{"compound": "amorphous-phase InGaZnO4", "system": "Ga atom (neighbours O at 1.82, 1.84, 1.86 and 1.87 Å; nearest metal Zn at 2.98 Å; 1.94 Å from the defect) at an O vacancy (charge +2; the missing O was bonded to 1 In and 2 Ga; nearest metals Ga at 1.9 Å, Ga at 2.2 Å, In at 2.3 Å, Zn at 2.8 Å and Zn at 2.9 Å)", "method": "r²SCAN ΔSCF", "remark": "not checked against measurements; a learned potential made the glass; without the cell's charged background, about 0.2 eV higher per unit of positive charge", "Ga 2p core-level binding energy shift relative to the Ga average in the defect-free film [eV]": 0.14}
{"compound": "MgBr⁻ formation by electron attachment to gas-phase MgClBr with loss of a neutral chlorine atom", "method": "r²SCAN-D4//ωB97X-D3(BJ)", "remark": "not checked against measurements", "0 K thermochemical threshold energy [eV]": 3.20}
{"compound": "gaseous IrOCl3", "system": "name: trichlorooxoiridium", "method": "CCSD(T)//ωB97X-D3(BJ)", "remark": "not checked against measurements; a ground state's spin is unsure", "electron affinity (adiabatic) [eV]": 3.75}
{"compound": "NiAl", "space_group": "Pm-3m", "system": "Zr on Ni's site, rich limits set by the pure elements or spontaneous vacancies, ignoring other compounds", "method": "PBEsol on r²SCAN geometries", "remark": "not checked against measurements", "E_sol(Zr), Ni-rich, μ_Zr = E_bulk(Zr) [eV]": 2.92, "E_sol(Zr), Al-rich, μ_Zr = E_bulk(Zr) [eV]": 1.80}
{"compound": "near-interface H interstitial in the o-Hf0.5Zr0.5O2(100)/a-SiO2 stack", "system": "4.0 Å into the orthorhombic Hf0.5Zr0.5O2 from interface 2, bonded to 1 O at charge +1, bonded to 2 Hf + 1 Zr at charge -1, Fermi level at the VBM of orthorhombic Hf0.5Zr0.5O2, against H2 molecules", "method": "DFT-HSE06", "remark": "one site in one model; not checked against measurements", "E_f (q = +1) [eV]": -2.71, "E_f (q = -1) [eV]": 5.19}
{"compound": "(118)[1-10] symmetric tilt GB in C11b-structure MoSi2", "method": "r²SCAN + Landauer transport", "remark": "this method missed its lab check on pure metals' clean boundaries; sensitive to the cell, as the crystal has few channels; may not be converged", "Sharvin-corrected specific resistance [fΩ m²]": 10.2, "mean electron reflectance [%]": 57.7, "Landauer conductance per unit area [×10¹⁵ S/m²]": 0.05644}
{"compound": "first transition state in the aqueous cleavage of the Si-N bond of Si(NHSiH3)2F-NHSiH3 (a cluster model of silicon nitride) by OH⁻ with N(CH3)4⁺", "system": "3 further explicit waters, etchant at 1 mol/L, its parts already together, associative path; at this point: Si-O forms", "method": "ωB97M-V/SMD//B3LYP-D4", "WBI of the Si–N bond to the leaving group": 0.77, "central Si atomic charge (IAO) [e]": 1.83, "partial charge on the leaving nitrogen from intrinsic atomic orbital analysis [e]": -1.19, "bond order (Wiberg) of the nascent Si–O bond": 0.08}
{"compound": "aqueous Ge(OH)3-OGe(OH)3 + HF + H3O⁺ reaction (Ge–O cleavage, GeO2 cluster model)", "system": "3 further explicit waters, etchant at 1 mol/L, its parts already together, associative path", "method": "ωB97M-V/SMD//B3LYP-D4", "remark": "this method missed its lab check", "electronic energy change from the isolated reactants to the product complex [kJ mol⁻¹]": -72.2}
{"compound": "amorphous In-Ga-Zn oxide (In:Ga:Zn = 5:1:3)", "system": "In atom (bonded to 6 O; 2.73 Å from the defect) at an O vacancy holding two H (charge +2; as one H on metal and a hydroxyl; the missing O was bonded to 3 In and 1 Zn; nearest metals In at 2.0 Å, In at 2.5 Å, In at 2.6 Å, Zn at 2.6 Å and In at 3.6 Å)", "method": "HSE06 on r²SCAN geometries", "remark": "such values missed their lab check, which had only other elements; a learned potential made the glass", "¹¹⁵In C_Q [MHz]": -188}
{"compound": "gas-phase reaction GaH2(SMe) → GaH + MeSH", "method": "ωB97M(2)//PBE0-D3(BJ)", "remark": "not checked against measurements", "ΔH(298 K) of reaction [kJ mol⁻¹]": 155.4}
{"compound": "In-Ga-O in the amorphous phase (In:Ga at. ratio 1:5)", "system": "Ga atom (bonded to 4 O; 3.37 Å from the defect) at interstitial H (charge -1; as a hydroxyl; nearest metals Ga at 2.6 Å, Ga at 2.6 Å, Ga at 2.7 Å, Ga at 2.8 Å and Ga at 2.8 Å)", "method": "LAK on r²SCAN geometries", "remark": "such values missed their lab check; a learned potential made the glass; metals trap two of the electrons, and in HSE06 such forms are almost never as stable as charge +1; includes a lasting rearrangement of the glass", "nuclear quadrupole coupling constant C_Q of ⁷¹Ga [MHz]": -8.8}
{"compound": "gas-phase dissociation TiMeF⁺ → TiF + CH3⁺", "method": "ωB97M-V//ωB97X-D3(BJ)", "remark": "not checked against measurements", "energy change on dissociation at 0 K [eV]": 5.30}
{"compound": "Pt(111), with a quarter layer of O in fcc hollows (2×2)", "system": "surface Pt atom (bonded to 9 Pt; 1.3 Å below the surface's top heavy atom; one of 4 alike)", "method": "r²SCAN ΔSCF on r²SCAN+rVV10 geometries", "Pt 4f7/2 core-electron binding energy (CEBE) from EF on a scale anchored to one measured line [eV]": 70.64, "Pt 4f7/2 binding energy shift relative to the substrate peak [eV]": -0.42, "initial-state contribution to the Pt 4f7/2 core-level shift relative to the substrate peak [eV]": -0.59, "final-state contribution to the Pt 4f7/2 core-level shift relative to the substrate peak [eV]": 0.17}
{"compound": "H2O adsorbed on bare tetragonal W2N(001), of the β-Mo2N type", "system": "coverage 0.68 per nm², intact", "method": "r²SCAN+rVV10", "remark": "this method missed its lab check; the surface is metastable, as it has a lower form", "binding energy to the surface (negative if bound) [eV]": -1.05}
{"compound": "near-interfacial V_O defect with one S atom added, a-HfO2 on a-InGaZn4O7", "system": "0.6 Å into the amorphous InGaZn4O7 from interface 1", "method": "HISS", "remark": "one site in one model; one charge is only metastable; the glass itself may hold the carrier; includes a wider rearrangement of the stack; the same calculation in HSE06 missed its lab check", "Fermi level above the amorphous InGaZn4O7 VBM at which charge states +4 and +3 have equal formation energy [eV]": 3.67, "Fermi level above the amorphous InGaZn4O7 VBM at which charge states +2 and +1 have equal formation energy [eV]": 3.63}
{"compound": "gas-phase reaction TiCp2Cl2 + H2 → TiCp2HCl + HCl", "method": "transition-state theory on PBE0-D3(BJ)", "remark": "not checked against measurements", "log10(k′/s⁻¹), with k′ the pseudo-first-order rate constant at 100 Pa co-reactant and 200 °C": -9.7, "log10(k′/s⁻¹), with k′ the pseudo-first-order rate constant at 100 Pa co-reactant and 300 °C": -7.3, "log10(k′/s⁻¹), with k′ the pseudo-first-order rate constant at 100 Pa co-reactant and 400 °C": -5.7}